{"formula": "CH3Cl on the Al-terminated (10-11) surface of Ni2Al3", "xc": "rev-vdW-DF2", "smallest bond length between Cl of the adsorbate and Al of the surface [Å]": 2.65, "carbon–hydrogen bond length in the adsorbate [Å]": 1.09, "carbon–chlorine bond length in the adsorbate [Å]": 1.81}